We ran RPBE ΔSCF on r2SCAN+rVV10 geometries on a Cl atom (in Cl2MoO; bonded to Mo) of the adsorbed product of the step MoO2Cl2 → MoOCl2* + O* on clean Ru(0001) (at a coverage of 0.99/nm²) (remark: its lab check passed, but had no case like this; the product may have lower forms) and found that its Cl 2p3/2 binding energy (referenced to the Fermi level, calibrated to one measured line) is 198.11 eV. When the gas-phase dissociation SiH2ClI → SiH2Cl + I is calculated with r2SCAN-D4//ωB97X-D3(BJ) (remark: not checked against measurements), the bond dissociation energy at 0 K is 3.07 eV. When a Zn atom (bonded to 4 O; 3.22 Å from the defect) at interstitial H (charge -1; as a hydroxyl; nearest metals Zn at 2.4 Å, In at 2.6 Å, In at 2.6 Å, In at 2.9 Å and Zn at 3.2 Å) in low-density amorphous InGaZnO<sub>4</sub> (4.75 g/cm³) is calculated with r²SCAN (remark: such values missed their lab check; a learned potential made the glass; it may ionize in a larger cell; metals trap two of the electrons, and in HSE06 such forms are almost never as stable as charge +1; the sign means little, as η is near 1), the ⁶⁷Zn quadrupolar coupling constant C_Q is 20.2 MHz and the electric-field-gradient (EFG) asymmetry η is 1. We ran r2SCAN on HSE06 geometries on a boron substitutional on carbon paired with an interstitial oxygen atom (B<sub>C</sub>–O<sub>i</sub>) in 4H-SiC (space group P6<sub>3</sub>mc, hexagonal) (4H polytype, charge 0, spin 1/2, on the hexagonal site of C, about Cs symmetry, nucleus: Si with 3 C at 1.87 to 1.89 Å and 1 B at 1.89 Å, 1.89 Å from the atom with the most spin, mean of 2 alike) (remark: this charge is never the stable one) and found that its Voronoi spin population of the atom is 0.010 electrons. We ran optB88-vdW//r2SCAN+rVV10 on the reaction [C4H9O3P]H* + Ru(EtCp)2 → [C4H9O3P]Ru(EtCp)* + EtCpH (Ru(EtCp)2 = bis(ethylcyclopentadienyl)ruthenium) at a full inhibitor layer of butylphosphonic acid (bound by BuPO3H2 + OH* → PC4H10O3* + H2O; 0.7 per nm²) on methylated amorphous SiO2 (a model of SiOCH), with 2.8 Si-CH3 and 1.4 OH per nm² (1.45 nm² cell) (remark: not checked against measurements; one patch of a glass that a learned potential made; the slab may have a lower form) and found that its E<sub>TS</sub> − E(separated reactants) is 0.76 eV, its E<sub>a</sub> from the adsorbed state is 1.92 eV, its adsorbed-product state energy with respect to the isolated reactants is -0.27 eV and its overall reaction energy, separated reactants to separated products is 1.22 eV. When Rh<sub>7</sub>Lu<sub>4</sub>Ge<sub>6</sub> (space group Im-3m, cubic) (r2SCAN-optimized geometry) is calculated with HSE06 + Boltzmann transport with a constant relaxation time (remark: the same calculation in r2SCAN missed its lab check on Hall coefficients for a constant mean free path; the mean Hall coefficient's sign depends on the scattering that is assumed), the ordinary R<sub>H</sub> (295 K, B → 0) is -0.631 ×10⁻¹⁰ m³/C. We ran r2SCAN+rVV10 on GaN(0001), with OH on three in four of the top Ga atoms and H2O on the rest, after replacing 5.7 OH per nm² by F (1.05 nm² cell) (remark: the polar slab has an unscreened field; the starting surface has a lower form) and found that its vacuum-referenced VBM of the slab's upper half is -7.60 eV and its local LUMO energy in the slab's upper half (vacuum level as zero) is -4.09 eV. When an O atom (bonded to 1 In, 1 Ga and 1 Zn; 3.81 Å from the defect) at interstitial H (charge -1; as H on metal; nearest metals Ga at 1.6 Å, In at 2.4 Å, Zn at 2.9 Å, Ga at 2.9 Å and Ga at 3.0 Å) in amorphous 1:3:6 indium-gallium-zinc oxide is calculated with HSE06 on r2SCAN geometries (remark: such values missed their lab check; a learned potential made the glass; usually not the lowest form at this charge), the oxygen-17 quadrupolar coupling C_Q is 4.73 MHz. We ran r2SCAN+rVV10//rev-vdW-DF2 on MoF on Mo(321) (remark: the same calculation in rev-vdW-DF2 missed its lab check) and found that its E<sub>form</sub> (ref. Mo(s), HF(g), H<sub>2</sub>(g)) is -1.25 eV. When the Pt(CO)<sub>2</sub> + Br⁻ channel of DEA to gaseous PtBr(CO)<sub>2</sub> is calculated with PBE0-D3(BJ)//ωB97X-D3(BJ) (remark: not checked against measurements), the 0 K thermochemical threshold energy is -1.53 eV. We ran r2SCAN on HSE06 geometries on a carbon substitutional on aluminum (C<sub>Al</sub>) in sapphire (Al<sub>2</sub>O<sub>3</sub>) (charge +3, spin 1, about C1 symmetry, nucleus: O with 4 Al at 1.88 to 2.05 Å, 2.41 Å from the atom with the most spin) (remark: in a test radical the isotropic part was over 25% off the all-electron value) and found that its ¹⁷O hyperfine coupling (A<sub>xx</sub> + A<sub>yy</sub> + A<sub>zz</sub>)/3 is -19.1 MHz and its ¹⁷O dipolar hyperfine coupling T (A∥ = a<sub>iso</sub> + 2T) is -18.3 MHz. We ran PBEsol on Ruddlesden-Popper Sr5Ti4O13 ((001) film at -2% biaxial strain, space group Ccce, the ideal Ruddlesden-Popper cell's axes a ≤ b) (remark: not checked against measurements) and found that its lattice constant a is 3.808 Å, its lattice constant b is 3.808 Å, its length of lattice vector c is 36.409 Å, its V/f.u. is 263.99 Å3 and its average bond angle at the anions bridging octahedra is 170.5 °. When the isolated neutral P–Hf diatomic system (collision: head-on, energy: CM frame, electronic state: lowest found) is calculated with scalar-relativistic r2SCAN (remark: not checked against measurements; lacks spin-orbit coupling, which matters here), the r<sub>min</sub> at 1 eV is 1.724 Å, the r<sub>min</sub> at 3 eV is 1.665 Å, the r<sub>min</sub> at 10 eV is 1.520 Å, the r<sub>min</sub> at 30 eV is 1.306 Å, the r<sub>min</sub> at 100 eV is 1.039 Å and the r<sub>min</sub> at 300 eV is 0.801 Å. We ran r2SCAN+rVV10//rev-vdW-DF2 on Si<sub>3</sub>H<sub>8</sub>* → SiH<sub>3</sub>SiH<sub>2</sub>* + SiH<sub>3</sub>* on Si-terminated RhSi(011) (MnP type, lattice parameters b < a < c) (remark: the same calculation in rev-vdW-DF2 missed its lab check; it probably has a faster way to split; only an estimate, as no saddle converged) and found that its activation energy (E<sub>a</sub>) relative to the adsorbed reactant state is 0.92 eV and its E<sub>TS</sub> relative to the gas-phase reactant is -0.43 eV. We ran rev-vdW-DF2 on CH<sub>2</sub>* → CH* + H* on the Ni/Si-terminated NiSi(010) surface (lattice parameters b < a < c) (remark: not checked against measurements) and found that its reaction energy E<sub>rxn</sub>, non-interacting separate adsorbates is 0.21 eV. When the reaction AlH(N(CH3)2)2* → Al(N(CH3)2)2* + H* on Al-terminated Al3Ta(110) is calculated with RPBE//rev-vdW-DF2 (remark: no saddle was found on the path; the top lies below the separated reactants or products), the activation energy along the proposed path, from the adsorbed reactant is 0.67 eV and the apparent barrier along the proposed path, referenced to the gas-phase reactant is -1.04 eV.